{"formula": "SnAu5", "sg": "R32", "case": "-0.75% [0001] uniaxial strain", "xc": "r²SCAN+D3(BJ)-ATM+SOC", "remark": "doubtful: the k-mesh, or the interpolation on it, may be too coarse", "energy relative to the unstrained structure [meV/atom]": 0.349, "σ (uniaxial, tension positive) [GPa]": -0.885}